crystal	functional	valence offset (film less substrate) [eV]	conduction offset (film less substrate) [eV]
SnO(001) (P4/nmm) on top of K2Se3(010) (Cmc21)	r2SCAN+rVV10 with HSE06 band edges	1.15	-0.0903